triclinic BeBaSi2Te6 in P1 was studied in r²SCAN, where its computed Eg^dir equals 1.83 eV.

Within r²SCAN, LuMgAu2 in Fm-3m is found to have a total magnetic moment per atom of 0.00 μB/atom.

Within r2SCAN+D4, tetragonal Pt2SeBr2 in I-4m2 is found to have a mean atomic volume of 24.6 Å³/atom.

hexagonal VSmO4 in P6_222 was studied in r²SCAN (remark: 4f moments left out), where its total magnetic moment per atom equals 0.00 μB/atom.

hexagonal ZnNbTi in P6_3/mmc was studied in r²SCAN, where its total magnetic moment per atom equals 0.00 μB/atom.

monoclinic CrMn2O6 in Cm was studied in r2SCAN+U, where its mean atomic volume equals 9.8 Å³/atom.

Within r2SCAN+rVV10, Cs2KSmCl6 in Fm-3m is found to have a density of 3.17 g/cm³ and an E_compound − E_competing phases of 23 meV atom⁻¹.

orthorhombic GaCuNa2F7 in Imma was studied in r²SCAN, where its mean atomic volume equals 12.3 Å³/atom.

Within r2SCAN+rVV10, orthorhombic VClF3 in Aea2 is found to have a mean atomic volume of 15.9 Å³/atom.

tetragonal ordered Hg0.5Zn0.5Te in I-42d was studied in r2SCAN+rVV10, where its mean atomic volume equals 31.2 Å³/atom.

tetragonal CuNa2F4 in I4/mmm was studied in HSE, where its computed energy band gap equals 1.65 eV.

Within r2SCAN+U, monoclinic VCrF5 in C2/c is found to have a total magnetic moment per atom of 0.00 μB/atom. Experimentally, it has a saturation moment per atom of 0.123 μB.